Simulation summary

We ran MACE-MPA-0 (machine-learned potential) on cubic Cu2 O1 Ti4 [F-43m] and found that its ΔHf is -0.80 eV atom⁻¹.

When orthorhombic ordered In₀.₅Ga₀.₅Sb [Pmn2₁] is calculated with PBE (remark: doubtful), the θD from the mean sound velocity is 205.6 K.

When the neutral point defect Oᵢ in orthorhombic Mo1 Nb1 S8 W2 [Pmm2] (supercell of 24 atoms) is calculated with GFN1-xTB (tight binding), the average DOS within approximately ±0.4 eV of the Fermi level is 0.334 states/eV per atom.

When a freestanding sheet of ordered BiSbTe₀.₅Se₂.₅ is calculated with HSE06, the IP is 6.00 eV.

When the neutral point defect V(Ge) in β-Ge₃N₄ (28-site supercell, μ_N at the N-rich limit) is calculated with LDA (remark: doubtful: it includes the strain energy of another functional's geometry), the defect formation enthalpy ΔHf is 8.44 eV.

We ran LDA on triclinic Ga1 N8 Sc6 Y1 [P-1] (remark: doubtful: the gap is so narrow that the bands may be inverted) and found that its electron band mass is 0.21 m₀.

We ran r2SCAN on Li4Ag2BiSb [P-4m2] and found that its average volume per atom is 18.8 Å³ per atom.

We ran LDA on the (010) facet of orthorhombic Ni1 Si1 [Pmmn] (film thickness 14.6 Å) and found that its average DOS within approximately ±0.2 eV of the Fermi level is 0.324 states/eV per atom.

We ran PBEsol on the (100) facet of D022 TaAl₃ [I4/mmm] (film thickness 11.5 Å) and found that its γ_surf is 2.16 J m-2.

We ran HSE06@PBE on the neutral point defect V(As) in orthorhombic As2 Ge1 K2 [Ibam] (supercell of 30 atoms) and found that its calculated largest gap near EF is 0.662 eV, its calculated energy gap between occupied and unoccupied states is 0.662 eV, its total spin moment per cell is 0.999 μ_B and its highest spin moment of any atom is 0.086 μ_B.

When a freestanding sheet of trigonal Pt3 Se4 Te2 [P3m1] (2-layer slab) is calculated with PBE+D3(BJ) (remark: doubtful), the work function Φ is 4.78 eV.

When orthorhombic Ge3 Ni1 Pd2 Ta1 Ti2 [Amm2] is calculated with LDA, the average DOS within approximately ±0.4 eV of the Fermi level is 0.619 states/eV per atom.